First-principles data

tetragonal Sc3Pd2Hg (P4/mmm) / PET-OMat-S (machine-learned potential) / wavenumber of the lowest-lying optical phonon at the Brillouin zone centre (negative if imaginary) 55.62 cm-1